According to r2SCAN, AgAlGeS4 [I-4] has a mean Ag on-site force constant of 48 N/m, a mean Al on-site force constant of 201 N/m, a mean Ge on-site force constant of 258 N/m and a mean S on-site force constant of 153 N/m.

According to r2SCAN+rVV10, I8Pb3Rb2 [C2/m] has a mean Rb on-site force constant of 24 N/m, a mean Pb on-site force constant of 55 N/m and a mean I on-site force constant of 34 N/m.

According to r2SCAN, MnN3Sr3 [P63/m] has a mean Sr on-site force constant of 91 N/m, a mean Mn on-site force constant of 347 N/m and a mean N on-site force constant of 135 N/m.

At the r2SCAN level, B4C4Nb7 [Immm] shows a mean Nb on-site force constant of 292 N/m, a mean B on-site force constant of 229 N/m and a mean C on-site force constant of 251 N/m.

According to r2SCAN, cubic sodium chlorate has a mean Na on-site force constant of 43 N/m, a mean Cl on-site force constant of 814 N/m and a mean O on-site force constant of 273 N/m.

According to r2SCAN+rVV10, Ca3Se2S [Immm] has a mean Ca on-site force constant of 85 N/m, a mean Se on-site force constant of 94 N/m and a mean S on-site force constant of 84 N/m.

According to r2SCAN, Ge6Ir7Sc4 [Im-3m] has a mean Sc on-site force constant of 96 N/m, a mean Ir on-site force constant of 217 N/m and a mean Ge on-site force constant of 196 N/m.

At the r2SCAN+rVV10 level, RbPSe2S [Immm] shows a mean Rb on-site force constant of 24 N/m, a mean P on-site force constant of 316 N/m, a mean Se on-site force constant of 119 N/m and a mean S on-site force constant of 144 N/m.

At the r2SCAN level, C2A [Ima2] shows a mean Ca on-site force constant of 158 N/m, a mean Al on-site force constant of 374 N/m and a mean O on-site force constant of 232 N/m.

At the r2SCAN level, MgO2Zn [Pna21] shows a mean Mg on-site force constant of 217 N/m, a mean Zn on-site force constant of 178 N/m and a mean O on-site force constant of 209 N/m.

At the r2SCAN level, AlPtSc [Pnma] shows a mean Sc on-site force constant of 103 N/m, a mean Pt on-site force constant of 138 N/m and a mean Al on-site force constant of 131 N/m.

According to r2SCAN, HfN2Sr [P4/nmm] has a mean Sr on-site force constant of 85 N/m, a mean Hf on-site force constant of 438 N/m and a mean N on-site force constant of 207 N/m.

According to r2SCAN, Cu2InO4Y [P-3m1] has a mean Y on-site force constant of 254 N/m, a mean Cu on-site force constant of 178 N/m, a mean In on-site force constant of 219 N/m and a mean O on-site force constant of 204 N/m.

According to r2SCAN, rock-salt lithium bromide has a mean Li on-site force constant of 19 N/m and a mean Br on-site force constant of 42 N/m.

At the r2SCAN+rVV10 level, mercury(II) orthoborate [R-3c] shows a mean Hg on-site force constant of 224 N/m, a mean B on-site force constant of 615 N/m and a mean O on-site force constant of 332 N/m.

According to r2SCAN, tetragonal Fe3B [I-4] has a mean Fe on-site force constant of 186 N/m and a mean B on-site force constant of 145 N/m.

According to r2SCAN, Ga3InN4 [Cm] has a mean In on-site force constant of 304 N/m, a mean Ga on-site force constant of 271 N/m and a mean N on-site force constant of 281 N/m.

At the r2SCAN level, Na3LiWO5 [P-1] shows a mean Na on-site force constant of 75 N/m, a mean Li on-site force constant of 55 N/m, a mean W on-site force constant of 693 N/m and a mean O on-site force constant of 219 N/m.

At the r2SCAN+rVV10 level, BaBi4Mg5 [P-3m1] shows a mean Ba on-site force constant of 59 N/m, a mean Mg on-site force constant of 54 N/m and a mean Bi on-site force constant of 80 N/m.

According to r2SCAN+rVV10, AgScTe2 [P-3m1] has a mean Ag on-site force constant of 27 N/m, a mean Sc on-site force constant of 85 N/m and a mean Te on-site force constant of 90 N/m.

According to r2SCAN+rVV10, Ba2BrCuO2 [R-3m] has a mean Ba on-site force constant of 99 N/m, a mean Cu on-site force constant of 215 N/m, a mean O on-site force constant of 154 N/m and a mean Br on-site force constant of 40 N/m.

According to r2SCAN+rVV10, HgMgSe2 [Cm] has a mean Mg on-site force constant of 97 N/m, a mean Hg on-site force constant of 69 N/m and a mean Se on-site force constant of 111 N/m.

At the r2SCAN+rVV10 level, In2MnSSe3 [P1] shows a mean Mn on-site force constant of 104 N/m, a mean In on-site force constant of 146 N/m, a mean Se on-site force constant of 117 N/m and a mean S on-site force constant of 122 N/m.

According to r2SCAN, SmNbO4 [C2/c] has a mean Sm on-site force constant of 217 N/m, a mean Nb on-site force constant of 607 N/m and a mean O on-site force constant of 217 N/m.

According to r2SCAN+rVV10, Sr3TeS2 [P-3m1] has a mean Sr on-site force constant of 77 N/m, a mean Te on-site force constant of 84 N/m and a mean S on-site force constant of 72 N/m.

At the r2SCAN level, O2SeSm2 [P-3m1] shows a mean Sm on-site force constant of 203 N/m, a mean O on-site force constant of 151 N/m and a mean Se on-site force constant of 109 N/m.

At the r2SCAN level, AgCu7 [P4/mmm] shows a mean Cu on-site force constant of 107 N/m and a mean Ag on-site force constant of 152 N/m.

According to r2SCAN, O6RhSbSn [P42nm] has a mean Rh on-site force constant of 516 N/m, a mean Sn on-site force constant of 421 N/m, a mean Sb on-site force constant of 533 N/m and a mean O on-site force constant of 260 N/m.

At the r2SCAN level, YScO2Se [P21/m] shows a mean Y on-site force constant of 212 N/m, a mean Sc on-site force constant of 227 N/m, a mean O on-site force constant of 200 N/m and a mean Se on-site force constant of 86 N/m.

According to r2SCAN, Sc2Si3 [Fdd2] has a mean Sc on-site force constant of 135 N/m and a mean Si on-site force constant of 123 N/m.

According to r2SCAN, α-PbO2-type germanium oxide has a mean Ge on-site force constant of 428 N/m and a mean O on-site force constant of 303 N/m.

At the r2SCAN level, La2(HPO3)3·2H2O [P-1] shows a mean La on-site force constant of 192 N/m, a mean H on-site force constant of 223 N/m, a mean P on-site force constant of 970 N/m and a mean O on-site force constant of 367 N/m.